compound, symmetry, system, functional, result
Sc₈Zr₂ZnIn, I4/mmm, -, r2SCAN meta-GGA, lowest optical phonon at the zone centre (negative if imaginary) 73.35 cm⁻¹
Hg2Zn4S5Se, R3m, -, PET-OMat-S (machine-learned potential), bulk modulus 59 GPa
CsLiZnF₆, P312, shear strain of +4.5% between the [11-20] and [1-100] directions, r2SCAN meta-GGA, lowest optical phonon at the zone centre (negative if imaginary) 55.92 cm⁻¹
In₂AlP₂As, P3m1, -0.5% isotropic strain within the (0001) plane, GFN1-xTB (tight binding), "energy relative to the unstrained cell 0.461 meV/atom; mean in-plane stress, positive in tension -0.611 GPa"
Co3Sn2Ge2, Immm, -, r2SCAN meta-GGA, lowest optical phonon at the zone centre (negative if imaginary) -79.04 cm⁻¹
MgZnCuInS₄, I-4, shear strain of +4.5% between the [001] and [110] directions, MACE-MPA-0 (machine-learned potential), energy relative to the unstrained cell 4.933 meV/atom; shear stress 1.609 GPa
ScCu2In, Fm-3m, on the lattice of GdCu2In, MS-PBEl, density of states within about 0.2 eV of the Fermi level 0.402 states/eV per atom; mean Fermi velocity 6.150 10⁵ m/s
Al₅As₂Sb₃, R3m, -, AM05, hole mass (harmonic mean over directions) 0.199 m_e
Sc₂PdAuAg₂, Amm2, -, SevenNet-l3i5 (machine-learned potential), volume 19 Å³/atom
ZnHg₆Te₇, R3m, -, r2SCAN meta-GGA, volume 34 Å³/atom
ZrIrZnIn, F-43m, +2% [110] uniaxial strain, DFT (PBEsol), volume 17 Å³/atom
LaCuZn2, R3m, on the lattice of LaPtZn2, WC, density of states within about 0.2 eV of the Fermi level 0.756 states/eV per atom; mean Fermi velocity 3.631 10⁵ m/s